First-principles data

1. SrNbO<sub>2</sub> in I4/mmm, no. 139: r²SCAN E<sub>form</sub> -2.6 eV atom⁻¹
2. BaCr<sub>2</sub>RuO<sub>6</sub> in Pnma, no. 62: r2SCAN+U E<sub>form</sub> -2.2 eV atom⁻¹
3. SrCoN in I4/mmm, no. 139: r²SCAN E<sub>form</sub> -0.5 eV atom⁻¹
4. Cu<sub>4</sub>Si<sub>3</sub> in R-3m, no. 166: r²SCAN E<sub>form</sub> 0.0 eV atom⁻¹
5. TiCu3P2 in P-3m1: r2SCAN+rVV10 E<sub>form</sub> -0.5 eV atom⁻¹
6. ZrF<sub>4</sub> in I4<sub>1</sub>/amd, no. 141: r2SCAN+rVV10 E<sub>form</sub> -4.0 eV atom⁻¹ [expt.: ZrF4 (C2/c): formation enthalpy = -445 kcal/mol (single crystal, 298 K)]
7. Ag<sub>2</sub>TaXeF<sub>11</sub> in C2/c, no. 15: r2SCAN+rVV10 E<sub>form</sub> -2.1 eV atom⁻¹
8. Zr<sub>3</sub>PtB<sub>3</sub> in Cmcm, no. 63: r²SCAN E<sub>form</sub> -1.0 eV atom⁻¹